Calculated properties

At the r²SCAN + spin-orbit coupling level, Cu2TeSe3 (Cc) (remark: The undoped crystal's own electrons and holes change the coefficient by 10 μV/K or more up to 10¹⁹ per cm³ at 600 K and up to 10²⁰ at 900 K, and the second set's often at heavier doping and lower temperature too. Those values hang on the gap, and on giving electrons and holes the same relaxation time. r2SCAN usually makes a gap too narrow. HSE06 gives these bands a gap of 0.97 eV) shows a undoped Seebeck coefficient (third, 300 K) of -367 μV/K, a undoped Seebeck coefficient (third, 600 K) of -132 μV/K and a undoped Seebeck coefficient (third, 900 K) of -53 μV/K.

According to r²SCAN + spin-orbit coupling, free holes in rubidium tin chloride RbSn₂Cl₅ (I4/mcm, No. 140) has a Seebeck coefficient at 900 K (doping 1e+18 per cm³) of 761 μV/K, a Seebeck coefficient at 900 K (doping 1e+19 per cm³) of 563 μV/K, a Seebeck coefficient at 900 K (doping 1e+20 per cm³) of 364 μV/K and a Seebeck coefficient at 900 K (doping 1e+21 per cm³) of 166 μV/K.

According to r2SCAN, the indium rhenium oxide In₆ReO₁₂ (R3̄, No. 148) (300 K) has a lattice thermal conductivity within one 100 nm grain (a) of 1.6 W/(m K), a lattice thermal conductivity within one 100 nm grain (b) of 1.6 W/(m K) and a lattice thermal conductivity within one 100 nm grain (c) of 2.2 W/(m K).

According to r2SCAN, KPd2F5 (Pnma) has a highest phonon frequency of 566 cm-1, a highest longitudinal phonon frequency at gamma of 566 cm-1, a mean phonon frequency of 234 cm-1, a Debye temperature of the mean phonon frequency of 449 K, a widest phonon gap of 25 cm-1 and a zero point energy of 43.6 meV/atom.